Simulation summary

At the HSE06 on r2SCAN geometries level, an O atom (bonded to 1 Ga and 2 Zn; 3.68 Å from the defect) at an O vacancy (charge 0; the missing O was bonded to 2 In and 1 Zn; nearest metals In at 1.6 Å, In at 1.9 Å, Zn at 3.4 Å, Zn at 3.4 Å and Zn at 3.5 Å) in low-density amorphous InGaZnO4 (5.53 g/cm³) (remark: such values missed their lab check; a learned potential made the glass) shows a ¹⁷O C_Q of -4.88 MHz.
At the DFT-r2SCAN level, an O atom (of a hydroxyl; neighbours Ga at 1.86 Å (which has 4 O), Ga at 1.96 Å (5 O); H at 0.982 Å; 0.98 Å from the defect) at interstitial H (charge +1; as a hydroxyl; nearest metals Ga at 2.3 Å, Ga at 2.4 Å, Ga at 2.5 Å, Ga at 2.8 Å and Ga at 3.4 Å) in amorphous In-Ga-O with In:Ga = 1:5 (remark: such values missed their lab check; a learned potential made the glass; includes a lasting rearrangement of the glass) shows a ¹⁷O C_Q of 7.42 MHz and an asymmetry parameter of the nuclear quadrupole interaction of 0.31.